Relaxed structures from a DFT study of these cases:
- an O vacancy with added 2 F near the interface of monoclinic HfO2(001) on amorphous SiO2
- an O vacancy near the interface of monoclinic HfO2(001) on amorphous SiO2

They can include metastable forms and reference structures, such as a clean host or a free molecule. Learned potentials proposed many of the starting structures, and made any amorphous part.

A periodic cell (F2Hf50O177Si39), relaxed in r2SCAN:
268
Lattice="11.4649 0 0 0.1224 11.5557 0 0 0 26.6217" pbc="T T T"
O 10.733 1.649 0.036
O 0.548 4.04 0.062
O 2.859 8.639 0.054
O 7.949 8.843 0.102
O 3.508 11.355 0.141
O 1.181 6.726 0.177
O 6.157 4.216 0.309
O 0.584 9.312 0.493
O 7.462 0.296 0.606
O 9.666 5.269 0.567
O 5.458 7.081 0.733
Hf 5.671 11.454 0.748
F 2.812 2.523 0.784
Hf 3.556 6.797 0.932
Hf 10.001 9 0.941
Hf 7.786 4.505 1.237
Hf 9.161 0.785 1.347
Hf 0.845 2.227 1.26
Hf 4.796 3.251 1.445
Hf 2.433 10.096 1.544
Hf 0.157 5.588 1.579
Hf 6.84 8.004 1.677
O 1.255 0.325 1.781
O 8.367 2.692 1.761
O 3.672 4.949 1.807
O 5.912 9.758 1.922
O 10.65 7.353 1.993
O 5.519 1.464 2.396
O 10.165 10.697 2.354
O 7.764 6.178 2.459
O 0.943 3.79 2.566
O 3.316 8.38 2.553
O 10.853 1.766 2.715
O 8.644 8.679 2.717
O 6.352 4.019 2.831
O 1.696 6.295 2.815
O 3.899 10.987 2.765
O 10.357 5.13 3.243
O 8.189 0.564 3.253
O 3.611 2.891 3.302
O 1.272 9.748 3.267
O 5.907 7.588 3.498
Hf 0.234 0.01 3.644
Hf 7.184 2.281 3.692
Hf 2.646 4.647 3.717
Hf 9.519 6.981 3.707
Hf 4.865 9.365 3.75
Hf 4.001 1.066 4.048
Hf 1.795 7.947 4.127
Hf 8.692 10.31 4.082
Hf 10.888 3.369 4.16
Hf 6.345 5.702 4.183
O 1.958 0.803 4.404
O 8.884 3.045 4.501
O 4.352 5.408 4.497
O 6.683 10.038 4.467
O 11.251 7.572 4.56
O 5.901 1.324 5.046
O 10.568 10.559 5.028
O 1.335 3.644 5.117
O 8.245 5.939 5.116
O 3.668 8.259 5.157
O 11.168 1.474 5.329
O 6.625 3.79 5.394
O 2.085 6.088 5.418
O 8.971 8.396 5.375
O 4.397 10.735 5.351
O 3.62 2.025 5.937
O 1.382 8.98 5.92
O 8.302 11.316 5.914
O 10.519 4.388 5.966
O 5.981 6.603 6.062
Hf 1.609 1.742 6.292
Hf 10.871 8.623 6.344
Hf 6.305 10.967 6.304
Hf 8.499 4.063 6.352
Hf 3.95 6.364 6.388
Hf 9.922 0.425 6.705
Hf 5.341 2.758 6.727
Hf 3.126 9.659 6.747
Hf 0.794 5.068 6.796
Hf 7.725 7.356 6.793
O 2.147 11.445 7.04
O 8.984 2.242 7.132
O 4.38 4.538 7.147
O 6.737 9.133 7.11
O 11.331 6.861 7.236
O 10.894 10.283 7.637
O 6.228 1.052 7.665
O 1.671 3.354 7.721
O 8.59 5.658 7.769
O 4.02 7.963 7.771
O 4.795 10.525 7.938
O 0.113 1.296 7.95
O 7.032 3.63 8.002
O 9.367 8.198 8.04
O 2.459 5.923 8.05
O 8.835 0.082 8.516
O 2.018 9.301 8.511
O 4.303 2.441 8.559
O 11.169 4.71 8.629
O 6.68 7.039 8.691
Hf 7.92 1.873 8.909
Hf 1.096 11.115 8.88
Hf 3.331 4.211 8.988
Hf 5.677 8.81 8.95
Hf 10.238 6.515 9.077
Hf 4.712 0.601 9.292
Hf 0.172 2.896 9.379
Hf 7.106 5.21 9.441
Hf 9.386 9.837 9.36
Hf 2.499 7.56 9.464
O 2.713 0.258 9.669
O 7.4 9.54 9.733
O 9.647 2.434 9.87
O 5.099 4.896 9.871
O 0.535 7.103 9.929
O 11.265 10.128 10.205
O 6.598 0.84 10.261
O 2.032 3.176 10.313
O 8.97 5.372 10.394
O 4.435 7.735 10.401
O 7.336 3.29 10.544
O 5.141 10.232 10.521
O 0.467 0.991 10.55
O 2.832 5.602 10.653
O 9.693 7.912 10.738
O 4.322 1.611 11.086
O 2.111 8.839 11.118
O 8.972 10.959 11.142
O 11.258 3.864 11.268
Hf 2.317 1.208 11.538
O 6.716 6.112 11.522
Hf 9.216 3.616 11.592
Hf 4.708 5.919 11.645
Hf 7.062 10.462 11.612
Hf 0.11 8.248 11.723
Hf 6.134 2.195 11.806
Hf 10.757 11.536 11.837
Hf 3.857 9.465 11.909
Hf 1.553 4.591 12.05
Hf 8.402 7.025 12.386
O 7.522 8.759 12.377
O 3.021 11.139 12.361
O 5.005 3.853 12.503
O 1.455 6.878 12.585
O 11.004 9.836 12.717
O 9.64 1.654 12.804
O 7.211 0.665 12.888
O 2.536 2.888 12.859
O 4.002 7.715 13.018
O 7.61 3.07 13.063
O 9.342 4.947 13.069
O 5.453 10.503 13.099
O 0.696 0.664 13.156
O 10.469 7.078 13.204
O 3.281 5.396 13.291
O 4.774 1.591 13.625
Si 3.994 3.096 13.559
Si 2.708 6.89 13.608
Si 8.251 1.701 13.66
O 0.466 4.785 13.674
Si 10.567 5.577 13.943
Si 5.024 0.04 14.257
O 1.588 9.832 14.281
O 8.007 6.903 14.354
Si 0.828 11.302 14.479
O 3.87 3.519 15.069
O 2.282 7.413 15.084
O 3.921 11.031 15.107
O 10.78 11.048 15.063
O 8.203 1.664 15.285
O 6.139 0.235 15.398
O 8.94 9.116 15.416
O 10.317 5.336 15.527
Si 1.585 8.806 15.553
O 1.519 0.426 15.727
Si 8.193 7.691 15.732
O 11.497 8.66 15.963
Si 10.3 9.774 15.961
Si 6.882 1.384 16.241
Si 2.891 11.129 16.333
O 6.001 2.749 16.409
O 6.758 7.92 16.422
Si 4.609 3.591 16.491
O 2.418 9.606 16.707
O 4.79 5.166 16.786
O 9.038 6.967 16.945
Si 10.206 5.859 17.05
O 3.553 2.981 17.537
O 0.164 6.493 17.484
O 10.053 10.276 17.46
O 3.399 0.334 17.6
O 7.157 0.797 17.721
O 4.554 7.705 17.663
Si 6.056 8.335 17.802
Si 4.195 6.142 17.942
O 6.238 9.928 17.918
O 2.616 5.953 18.127
O 9.907 4.747 18.232
Si 3.041 1.717 18.383
O 1.446 1.761 18.611
Si 1.173 6.324 18.726
Si 6.956 11.116 18.751
Si 9.971 10.573 19.03
O 6.637 7.701 19.195
O 10.696 0.357 19.317
O 4.963 5.67 19.282
O 8.393 10.715 19.409
O 1.26 7.699 19.546
Si 0.303 1.483 19.734
Si 10.63 4.393 19.674
O 0.596 5.159 19.69
O 3.874 1.761 19.752
O 10.901 2.824 19.891
O 10.658 9.366 19.873
O 5.875 11.454 19.902
Si 6.126 6.448 20.084
O 7.366 5.473 20.368
Si 0.643 8.881 20.426
O 1.721 10.101 20.354
Si 4.705 0.796 20.742
O 9.76 4.842 20.968
O 1.097 1.023 21.085
O 5.449 6.842 21.517
Si 2.042 11.227 21.484
O 3.657 11.508 21.535
Si 8.29 4.986 21.602
O 5.679 1.689 21.662
O 5.201 4.213 21.994
O 0.479 8.395 21.973
O 7.698 3.552 22.151
Si 6.184 3.003 22.441
Si 5.005 5.709 22.589
O 8.255 6.134 22.777
O 1.382 10.639 22.859
O 3.506 5.814 23.111
Si 0.59 9.271 23.33
O 5.942 5.821 23.907
O 10.589 9.666 23.874
O 6.034 2.594 24.008
Si 7.342 6.578 24.065
O 10.181 0.616 24.268
O 7.08 8.152 24.299
O 3.723 1.208 24.436
O 0.049 2.808 24.419
O 1.581 4.882 24.359
F 3.146 10.333 24.503
O 8.181 10.453 24.486
Si 3.143 5.156 24.555
O 1.235 8.411 24.552
Si 9.738 10.72 24.74
O 10.542 5.26 24.761
Si 4.735 2.385 24.945
O 3.878 3.746 24.912
Si 11.297 1.385 25.117
Si 0.313 4.266 25.068
Si 2.856 0.135 25.262
Si 7.225 9.426 25.315
O 1.287 0.655 25.377
O 8.081 6.007 25.405
O 3.5 6.148 25.727
Si 9.659 6.137 25.788
O 5.909 10.21 25.782
O 10.156 7.637 25.99
Si 1.354 8.214 26.153
O 5.138 1.883 26.444
O 9.942 10.711 26.357

A periodic cell (F2Hf50O177Si39, charge +1, net moment 1 μB), relaxed in r2SCAN:
268
Lattice="11.4649 0 0 0.1224 11.5557 0 0 0 26.6217" pbc="T T T"
O 0.494 4.118 0.001
O 3.807 10.993 0.019
O 10.249 1.923 0.14
O 7.856 8.85 0.064
O 1.185 6.712 0.151
O 6.178 4.223 0.315
O 9.649 5.335 0.49
O 0.608 9.312 0.532
O 5.379 7.125 0.585
O 7.389 0.17 0.7
F 2.846 2.577 0.835
Hf 3.498 6.68 0.784
Hf 0.817 2.135 1.005
Hf 9.989 9.041 0.994
Hf 5.622 11.549 1.095
Hf 7.82 4.476 1.229
Hf 9.092 0.779 1.409
Hf 4.786 3.294 1.451
Hf 0.14 5.535 1.55
Hf 2.455 10.059 1.475
Hf 6.788 7.931 1.611
O 1.298 0.285 1.722
O 8.254 2.661 1.862
O 3.734 4.988 1.891
O 5.9 9.689 1.906
O 10.641 7.352 1.978
O 7.74 6.161 2.415
O 10.146 10.689 2.409
O 5.522 1.502 2.465
O 0.94 3.769 2.494
O 3.302 8.391 2.518
O 10.866 1.716 2.675
O 8.6 8.665 2.688
O 3.974 11.04 2.701
O 6.328 4.029 2.847
O 1.675 6.288 2.79
O 10.308 5.091 3.185
O 8.144 0.55 3.338
O 3.632 2.896 3.337
O 1.307 9.75 3.254
O 5.863 7.544 3.447
Hf 0.242 0.003 3.602
Hf 7.191 2.315 3.744
Hf 2.614 4.633 3.695
Hf 9.51 6.963 3.665
Hf 4.845 9.323 3.725
Hf 3.97 1.08 4.092
Hf 10.917 3.325 4.079
Hf 1.783 7.934 4.089
Hf 8.68 10.28 4.093
Hf 6.313 5.688 4.17
O 1.958 0.782 4.409
O 8.907 3.04 4.504
O 4.333 5.375 4.526
O 11.234 7.566 4.539
O 6.655 10.013 4.461
O 10.574 10.543 5.034
O 5.878 1.304 5.083
O 1.325 3.607 5.093
O 8.225 5.927 5.093
O 3.654 8.228 5.14
O 11.158 1.46 5.308
O 4.361 10.701 5.337
O 6.635 3.764 5.401
O 2.06 6.062 5.403
O 8.954 8.38 5.353
O 10.527 4.391 5.924
O 1.381 8.939 5.939
O 8.292 11.261 5.947
O 3.603 2.003 5.979
O 5.966 6.597 6.056
Hf 1.584 1.729 6.283
Hf 8.525 4.06 6.329
Hf 10.86 8.617 6.319
Hf 6.284 10.953 6.289
Hf 3.935 6.344 6.363
Hf 9.916 0.411 6.684
Hf 5.349 2.74 6.732
Hf 3.117 9.642 6.735
Hf 0.773 5.053 6.765
Hf 7.715 7.344 6.767
O 2.115 11.413 7.033
O 8.983 2.235 7.124
O 6.707 9.107 7.097
O 4.378 4.522 7.152
O 11.321 6.849 7.227
O 10.897 10.272 7.645
O 6.231 1.035 7.679
O 1.662 3.349 7.712
O 8.585 5.656 7.759
O 4.005 7.947 7.768
O 0.104 1.296 7.937
O 4.784 10.518 7.93
O 7.031 3.625 8.002
O 2.45 5.91 8.04
O 9.357 8.2 8.011
O 8.858 0.096 8.519
O 4.322 2.437 8.578
O 11.158 4.701 8.63
O 2.044 9.3 8.589
O 6.675 7.033 8.698
Hf 7.925 1.871 8.899
Hf 5.676 8.799 8.929
Hf 1.085 11.114 8.866
Hf 3.333 4.187 8.958
Hf 10.232 6.518 9.053
Hf 4.718 0.588 9.286
Hf 9.386 9.836 9.332
Hf 0.161 2.884 9.363
Hf 7.106 5.198 9.424
Hf 2.486 7.502 9.424
O 2.71 0.27 9.641
O 7.395 9.576 9.693
O 9.645 2.441 9.882
O 5.082 4.904 9.871
O 0.513 7.12 9.928
O 11.276 10.101 10.223
O 6.6 0.846 10.265
O 2.046 3.128 10.298
O 8.968 5.38 10.394
O 4.4 7.732 10.42
O 0.463 0.976 10.53
O 7.333 3.299 10.541
O 5.153 10.224 10.513
O 2.79 5.582 10.645
O 9.635 7.947 10.698
O 4.327 1.573 11.108
O 8.979 10.976 11.119
O 2.096 8.77 11.189
O 11.281 3.811 11.294
Hf 2.32 1.169 11.519
O 6.704 6.098 11.535
Hf 9.22 3.642 11.596
Hf 4.709 5.915 11.639
Hf 7.079 10.499 11.577
Hf 11.471 8.355 11.684
Hf 10.617 0.042 11.843
Hf 6.136 2.211 11.8
Hf 3.964 9.447 11.946
Hf 1.615 4.495 11.986
O 7.465 8.769 12.335
O 2.982 11.052 12.283
Hf 8.366 7.052 12.375
O 4.97 3.846 12.513
O 1.53 7.242 12.596
O 10.949 9.905 12.739
O 9.64 1.677 12.821
O 7.213 0.692 12.883
O 2.537 2.848 12.872
O 0.719 0.678 13.143
O 7.615 3.1 13.056
O 9.414 4.964 13.076
O 10.444 7.17 13.146
O 4.109 7.718 13.077
O 5.455 10.517 13.093
O 3.218 5.458 13.23
O 0.586 5.095 13.545
O 4.776 1.572 13.648
Si 3.997 3.054 13.58
Si 2.768 6.963 13.645
Si 8.245 1.73 13.67
Si 10.608 5.694 13.906
Si 5.046 0.029 14.286
O 8.026 6.936 14.342
O 1.592 9.864 14.29
Si 0.842 11.334 14.487
O 3.861 3.549 15.063
O 2.315 7.447 15.118
O 3.934 11.01 15.109
O 10.798 11.085 15.076
O 8.198 1.692 15.289
O 6.171 0.219 15.407
O 8.941 9.137 15.444
O 10.469 5.43 15.493
Si 1.585 8.84 15.564
O 1.557 0.474 15.711
Si 8.203 7.702 15.743
O 11.491 8.672 15.931
Si 10.31 9.804 15.968
Si 6.888 1.387 16.257
Si 2.906 11.157 16.342
O 5.983 2.74 16.396
O 6.773 7.9 16.446
Si 4.606 3.608 16.494
O 2.396 9.649 16.725
O 4.792 5.185 16.77
O 9.045 6.934 16.92
Si 10.268 5.893 17.039
O 3.556 3.003 17.544
O 10.101 10.317 17.464
O 3.452 0.36 17.588
O 0.149 6.618 17.557
O 7.178 0.799 17.728
O 4.565 7.722 17.662
Si 6.077 8.319 17.833
Si 4.183 6.162 17.925
O 6.306 9.907 17.942
O 2.599 6.003 18.068
O 10.005 4.714 18.157
Si 3.106 1.727 18.414
O 1.522 1.738 18.684
Si 1.197 6.38 18.758
Si 7.011 11.109 18.766
Si 10.031 10.591 19.043
O 6.608 7.662 19.236
O 4.904 5.656 19.277
O 10.759 0.364 19.361
O 8.452 10.731 19.417
Si 10.684 4.393 19.633
O 1.342 7.714 19.638
O 3.995 1.781 19.748
O 0.639 5.176 19.68
Si 0.363 1.486 19.797
O 10.723 9.365 19.847
O 10.965 2.835 19.904
O 5.934 11.438 19.919
Si 6.079 6.391 20.1
O 7.31 5.388 20.331
O 1.763 10.148 20.426
Si 0.693 8.923 20.467
Si 4.79 0.804 20.762
O 9.761 4.877 20.873
O 1.135 1.04 21.167
Si 8.3 4.951 21.533
O 5.399 6.747 21.545
O 3.729 11.544 21.549
Si 2.119 11.263 21.561
O 5.778 1.641 21.717
O 0.471 8.501 22.021
O 7.807 3.505 22.133
O 5.312 4.135 22.072
Si 6.319 2.94 22.5
Si 5.012 5.615 22.646
O 8.235 6.122 22.682
O 1.58 10.659 22.983
O 3.513 5.591 23.185
Si 0.645 9.366 23.375
O 5.95 5.839 23.949
O 10.678 9.844 23.927
Si 7.365 6.58 23.979
O 6.24 2.534 24.08
O 1.557 4.447 24.219
O 7.109 8.17 24.175
F 3.739 9.708 24.205
O 9.998 0.757 24.336
O 4.399 0.625 24.377
O 10.745 3.167 24.45
Si 3.11 4.715 24.5
O 8.22 10.461 24.507
O 3.828 3.257 24.645
O 1.221 8.427 24.564
O 10.772 5.693 24.74
Si 9.758 10.818 24.804
Si 4.911 2.093 24.914
Si 0.191 4.373 25.014
Si 4.406 10.765 25.133
Si 10.87 1.765 25.223
Si 7.282 9.381 25.234
O 8.147 6.083 25.311
O 5.879 10.176 25.563
O 0.919 1.47 25.695
O 3.434 5.56 25.817
Si 9.69 6.29 25.761
O 10.116 7.807 26.013
Si 1.307 8.205 26.15
O 9.935 10.772 26.429
O 5.152 1.819 26.511
O 2.856 8.553 26.6

A periodic cell (F2Hf50O177Si39), relaxed in HSE06:
268
Lattice="11.4649 0 0 0.1224 11.5557 0 0 0 26.6217" pbc="T T T"
O 0.48 4.124 0.011
O 3.832 10.988 0.022
O 7.857 8.846 0.056
O 10.249 1.928 0.152
O 1.188 6.718 0.157
O 6.198 4.219 0.335
O 9.637 5.346 0.486
O 0.607 9.318 0.531
O 5.37 7.14 0.601
O 7.391 0.184 0.702
F 2.843 2.596 0.84
Hf 3.493 6.693 0.808
Hf 0.817 2.144 1.02
Hf 9.996 9.047 1.003
Hf 5.507 0.002 1.109
Hf 7.826 4.478 1.259
Hf 9.088 0.788 1.426
Hf 4.792 3.305 1.469
Hf 2.457 10.069 1.483
Hf 0.135 5.545 1.562
Hf 6.788 7.938 1.622
O 1.306 0.296 1.723
O 8.265 2.665 1.881
O 3.752 5.001 1.905
O 5.912 9.7 1.915
O 10.64 7.356 1.982
O 7.738 6.172 2.424
O 10.141 10.696 2.406
O 5.524 1.513 2.472
O 0.934 3.779 2.5
O 3.303 8.403 2.518
O 10.877 1.717 2.68
O 8.607 8.668 2.688
O 3.984 11.046 2.699
O 1.686 6.289 2.779
O 6.34 4.032 2.861
O 10.303 5.096 3.178
O 1.307 9.759 3.236
O 8.142 0.554 3.337
O 3.637 2.905 3.331
O 5.862 7.551 3.444
Hf 0.25 0.01 3.611
Hf 2.622 4.641 3.704
Hf 9.511 6.97 3.678
Hf 4.853 9.333 3.733
Hf 7.197 2.32 3.763
Hf 3.972 1.089 4.105
Hf 10.92 3.333 4.096
Hf 1.784 7.943 4.091
Hf 8.681 10.287 4.106
Hf 6.312 5.697 4.19
O 1.963 0.79 4.411
O 8.914 3.042 4.515
O 4.337 5.376 4.54
O 11.238 7.569 4.537
O 6.661 10.013 4.471
O 10.571 10.566 5.025
O 5.879 1.321 5.088
O 1.328 3.625 5.094
O 8.225 5.944 5.096
O 3.652 8.245 5.134
O 11.172 1.472 5.312
O 4.378 10.718 5.326
O 6.65 3.776 5.409
O 2.071 6.079 5.395
O 8.972 8.391 5.356
O 10.533 4.405 5.913
O 1.378 8.972 5.891
O 8.296 11.279 5.938
O 3.607 2.028 5.965
O 5.969 6.619 6.049
Hf 1.591 1.744 6.295
Hf 8.536 4.067 6.343
Hf 10.873 8.627 6.325
Hf 6.29 10.965 6.298
Hf 3.937 6.358 6.378
Hf 9.921 0.422 6.697
Hf 3.111 9.657 6.732
Hf 5.347 2.761 6.751
Hf 0.782 5.071 6.778
Hf 7.718 7.359 6.784
O 2.136 11.441 7.032
O 8.99 2.242 7.131
O 6.731 9.13 7.107
O 4.394 4.544 7.164
O 11.329 6.865 7.224
O 10.892 10.283 7.628
O 6.227 1.049 7.68
O 1.661 3.361 7.713
O 8.588 5.667 7.754
O 4.01 7.971 7.758
O 0.115 1.297 7.94
O 4.794 10.527 7.92
O 7.046 3.627 8.003
O 2.461 5.922 8.033
O 9.367 8.2 8.025
O 8.85 0.089 8.516
O 2.011 9.302 8.494
O 4.31 2.447 8.565
O 11.155 4.708 8.6
O 6.68 7.039 8.676
Hf 7.927 1.872 8.907
Hf 5.679 8.81 8.934
Hf 1.098 11.115 8.869
Hf 3.335 4.216 8.979
Hf 10.238 6.518 9.06
Hf 4.715 0.599 9.292
Hf 0.167 2.902 9.374
Hf 7.109 5.21 9.435
Hf 2.497 7.561 9.449
Hf 9.384 9.837 9.354
O 2.713 0.27 9.656
O 7.397 9.547 9.728
O 9.65 2.441 9.873
O 5.104 4.901 9.871
O 0.535 7.103 9.915
O 11.262 10.139 10.193
O 6.598 0.85 10.264
O 2.027 3.188 10.307
O 8.971 5.373 10.377
O 4.433 7.744 10.385
O 0.473 0.998 10.544
O 7.346 3.296 10.539
O 5.144 10.237 10.508
O 2.84 5.609 10.636
O 9.698 7.915 10.725
O 4.326 1.618 11.077
O 2.115 8.835 11.098
O 8.978 10.957 11.136
O 11.259 3.883 11.247
Hf 2.327 1.219 11.525
O 6.723 6.128 11.518
Hf 9.221 3.631 11.586
Hf 4.716 5.932 11.63
Hf 7.066 10.473 11.603
Hf 0.114 8.252 11.703
Hf 6.135 2.209 11.802
Hf 10.764 11.539 11.83
Hf 3.856 9.472 11.892
Hf 1.559 4.6 12.033
O 3.011 11.139 12.332
Hf 8.401 7.044 12.403
O 7.522 8.774 12.379
O 5.013 3.869 12.495
O 1.458 6.877 12.572
O 11.027 9.84 12.699
O 9.639 1.655 12.796
O 7.208 0.678 12.881
O 2.548 2.9 12.85
O 7.621 3.076 13.049
O 4.002 7.715 12.994
O 9.342 4.963 13.074
O 5.444 10.523 13.087
O 0.692 0.664 13.158
O 10.473 7.086 13.186
O 3.284 5.399 13.274
O 4.785 1.616 13.607
Si 8.253 1.707 13.649
Si 4.001 3.122 13.551
O 0.464 4.785 13.646
Si 2.712 6.892 13.589
Si 10.581 5.591 13.929
Si 5.026 0.066 14.239
O 1.601 9.841 14.275
O 8.017 6.931 14.372
Si 0.819 11.295 14.475
O 10.771 11.022 15.044
O 3.902 3.535 15.065
O 2.298 7.423 15.061
O 3.907 11.101 15.087
O 8.201 1.674 15.272
O 6.138 0.249 15.383
O 10.39 5.382 15.523
Si 1.613 8.816 15.541
O 8.959 9.088 15.525
O 1.489 0.413 15.74
Si 8.194 7.663 15.781
O 11.534 8.666 15.968
Si 10.333 9.772 15.991
Si 6.889 1.383 16.235
Si 2.889 11.146 16.323
O 6.01 2.745 16.429
Si 4.62 3.59 16.498
O 6.762 7.887 16.475
O 2.461 9.61 16.682
O 4.783 5.163 16.808
O 9 6.878 16.974
Si 10.226 5.84 17.06
O 3.558 2.968 17.528
O 10.161 10.326 17.479
O 3.396 0.332 17.6
O 0.112 6.566 17.566
O 7.183 0.769 17.698
O 4.552 7.701 17.681
Si 4.161 6.145 17.944
Si 6.058 8.304 17.851
O 6.284 9.89 17.968
O 2.576 5.996 18.084
O 9.986 4.663 18.186
Si 3.087 1.711 18.404
O 1.508 1.758 18.698
Si 7.013 11.102 18.75
Si 1.165 6.358 18.761
Si 10.039 10.595 19.048
O 4.867 5.654 19.308
O 6.581 7.653 19.258
O 10.751 0.37 19.387
O 8.456 10.722 19.395
O 1.296 7.697 19.637
O 3.981 1.762 19.736
Si 10.671 4.371 19.657
O 0.619 5.162 19.699
Si 0.365 1.482 19.816
O 10.713 9.377 19.877
O 5.96 11.458 19.915
O 10.967 2.825 19.961
Si 6.05 6.384 20.115
O 7.281 5.379 20.335
O 1.768 10.117 20.428
Si 0.679 8.91 20.477
Si 4.79 0.801 20.747
O 9.737 4.866 20.881
O 1.151 1.014 21.168
Si 8.276 4.948 21.532
O 3.741 11.519 21.527
O 5.381 6.747 21.561
Si 2.134 11.237 21.553
O 5.755 1.654 21.709
O 0.468 8.492 22.031
O 7.784 3.506 22.137
O 5.295 4.141 22.092
Si 6.298 2.941 22.505
Si 5.002 5.621 22.666
O 8.219 6.129 22.666
O 1.604 10.638 22.976
O 3.509 5.599 23.215
Si 0.654 9.364 23.379
O 10.698 9.869 23.924
O 5.954 5.852 23.953
Si 7.367 6.595 23.969
O 6.228 2.526 24.079
O 1.558 4.444 24.238
O 7.11 8.181 24.162
F 3.763 9.711 24.21
O 4.397 0.631 24.387
O 9.993 0.768 24.351
O 10.744 3.171 24.46
Si 3.107 4.719 24.527
O 8.237 10.45 24.495
O 1.221 8.431 24.572
O 3.829 3.263 24.651
O 10.776 5.694 24.746
Si 9.767 10.824 24.808
Si 4.904 2.096 24.926
Si 0.189 4.374 25.027
Si 4.425 10.768 25.139
Si 10.867 1.772 25.239
Si 7.294 9.382 25.229
O 8.162 6.103 25.286
O 5.899 10.188 25.549
O 0.911 1.479 25.706
O 3.43 5.556 25.842
Si 9.694 6.298 25.762
O 10.127 7.809 26.019
Si 1.303 8.21 26.158
O 9.934 10.77 26.427
O 5.146 1.829 26.519
O 2.848 8.56 26.607
